Computed values

At the PBEsol+DMFT level, a neutral Ba vacancy defect in BaPd₂Au₄ (I4/mmm) (supercell of 28 atoms) shows a long-time d-shell moment in the paramagnet (maximum over sites) of 0.022 μ_B and a largest instantaneous d-shell magnetic moment of 0.618 μ_B.
According to DFT-PBEsol, the (112̄0) surface plane of TlO₃Cl (R3m) (6.0 Å thick film) has an ionization potential (IP) of 6.7 eV.
According to DFT (r2SCAN), a (001) surface slab of MgZrSb (slab thickness of about 7 Å, surface indexed in the ordered cell) has an average DOS within approximately ±0.2 eV of the Fermi level of 0.490 states/eV per atom.
According to HISS, Au on the Zn site (4-fold site) in Zn₂VO₄ (Imma) (substituted fraction x = 1/8) has a computed largest spacing between adjacent energy levels near the Fermi level of 2.111 eV, a computed ε(lowest unoccupied) − ε(highest occupied) of 2.111 eV, a net μ_spin per cell of 3 μ_B and a maximum site-projected spin moment of 0.843 μ_B.
At the AM05 level, the (112̄0) surface plane of Co₂NiAl₄ (R3m) (4.1 Å thick film) (remark: doubtful) shows a spin polarization near the Fermi level of -33.30 %.
According to DFT-PBEsol, the (110) surface of MoPt (Pmma) (5.8 Å film) has a specific surface energy of 3.1 J m⁻².
According to hybrid DFT (HSE06), the (110) surface of Mg2RhAu (Fm-3m) (4.5 Å film) has an average DOS within approximately ±0.2 eV of the Fermi level of 0.259 states/eV per atom.
According to hybrid DFT (HSE06), Zr on the Ti site in r-TiAl₂ (substituted fraction x = 1/8) has an average DOS within approximately ±0.4 eV of the Fermi level of 0.321 states/eV per atom.
At the hybrid DFT (HSE06) level, Pb₇SnS₆Se₂ (P2/m) shows a computed largest spacing between adjacent energy levels near the Fermi level of 0.555 eV and a computed ε(lowest unoccupied) − ε(highest occupied) of 0.555 eV.
At the rev-vdW-DF2 level, a neutral Ta vacancy defect in LiTaCoAl (F4̄3m) (supercell of 32 atoms) (remark: doubtful) shows a net μ_spin per cell of 1 μ_B and a maximum site-projected spin moment of 0.095 μ_B.
According to hybrid DFT (HSE06), I on the Cl site (site 2 of 3) in TlZnCl₃ (Cc) (substituted fraction x = 1/18) (remark: doubtful: two programs disagree under PBEsol) has a cell parameter a of 8.573 Å and a lattice parameter b of 11.16 Å.
At the vdW-DF3-opt2 level, a neutral La vacancy in LaGa3 (P63/mmc) (24-atom cell) shows an average DOS within approximately ±0.4 eV of the Fermi level of 0.433 states/eV per atom.
At the PET-OMat-S (machine-learned potential) level, a neutral H interstitial in Zr6RhAl2 (P-62m) (27-atom cell, from the pure elements) shows an energy of formation of -0.7 eV.
At the DFT-PBEsol level, MnCo2Fe3 (P-3m1) shows a formation energy of 0.1 eV atom⁻¹.
According to DFT (r2SCAN), Ca₃Sn (P6₃/m) has an average DOS within approximately ±0.4 eV of the Fermi level of 0.384 states/eV per atom.
At the DFT (r2SCAN) level, 4Hb-tantalum diselenide shows an average DOS within approximately ±0.4 eV of the Fermi level of 0.527 states/eV per atom.
At the PET-OMat-S (machine-learned potential) level, Co2NiCu2 (R-3m) shows an arithmetic mean of the Voigt and Reuss shear moduli of 72.71 GPa, an aggregate Young's modulus Y (VRH) of 191.6 GPa, an elastic stiffness constant C11 of 308.6 GPa, an elastic stiffness constant C12 of 131.0 GPa, an elastic stiffness constant C13 of 95.33 GPa and an elastic stiffness constant C33 of 314.0 GPa.
According to DFT (r2SCAN), Ca substituting for La in tetragonal LaVO4 (I41/amd) (1 in 6) has a cell parameter a of 7.433 Å, a lattice parameter c of 6.537 Å, an average nearest-neighbor distance at the 8-coordinate dopant site of 2.496 Å and an atomic volume change ΔΩ/Ω0 of -1.010 %.
At the mBEEF level, the (111) surface of NbRh3 (Pm-3m) (6.7 Å film) shows an average DOS within approximately ±0.2 eV of the Fermi level of 0.978 states/eV per atom.
According to PBEsol+SOC, TmS (Fm-3m) has a computed energy band gap of 0.0 eV.
At the r2SCAN-L level, P on the C site (site 2 of 2) in HfTi₇C₂N₂ (Pmm2) (substituted fraction x = 1/8) (remark: doubtful: it includes the strain energy of another functional's geometry) shows a substitution energy of 0.7 eV.
At the PBEsol+D3(BJ) level, Au on the Mg site (site 2 of 2) in Mg₂CdZn₃Te₆ (P1) (substituted fraction x = 1/4) shows a computed largest spacing between adjacent energy levels near the Fermi level of 0.840 eV and a computed ε(lowest unoccupied) − ε(highest occupied) of 0.000 eV.
According to optPBE-vdW, the (11-20) surface of BaZrPd2Sb2 (P-3m1) (9.1 Å film) (remark: doubtful: it includes the strain energy of another functional's geometry) has a specific surface energy of 0.9 J m⁻².
According to SevenNet-l3i5 (machine-learned potential), MgAlFe₂Ni₄C₂ (I4/mmm) has a cell volume per atom of 11 Å3/atom.
At the hybrid DFT (HSE06) level, In3Ga4P6As (Cm) shows a computed largest spacing between adjacent energy levels near the Fermi level of 1.772 eV and a computed ε(lowest unoccupied) − ε(highest occupied) of 1.772 eV.
According to DFT-PBEsol, a neutral Hf vacancy defect (site 3 of 3) in Hf₃Ta₃NbC₇ (P1) (supercell of 28 atoms) (remark: doubtful: it relaxed to a cell whose proportions differ from the given one's by over 8%) has an average DOS within approximately ±0.4 eV of the Fermi level of 0.242 states/eV per atom.
According to hybrid DFT (HSE06), the (101̄0) surface plane of Mg₂FeGa₃ (P6₃/mmc) (9.0 Å thick film) has a computed energy band gap of 0.0 eV.
At the DFT (r2SCAN) level, W on the Ta site in TaVO₅ (P4/n) (substituted fraction x = 1/4) shows a net μ_spin per cell of 0.996 μ_B and a maximum site-projected spin moment of 0.152 μ_B.
At the DFT (r2SCAN) level, the (001) surface plane of MnGaSn (I4/mmm) (12.2 Å thick film) shows a net magnetization of 1.2 μB per atom.
According to DFT (r2SCAN), a neutral Sn vacancy defect in Hf₆MnSn₂ (P6̄2m) (supercell of 27 atoms) has an average nearest-neighbor outward relaxation at the defect site of -0.061 Å and a maximum host-atom displacement Δr_max of 0.124 Å.
According to hybrid DFT (HSE06), ZrCuGeAs (P4/nmm) has a computed energy band gap of 0.0 eV.
At the DFT-PBEsol level, CaTiSb2 (R3m) shows a cell volume per atom of 26 Å3/atom.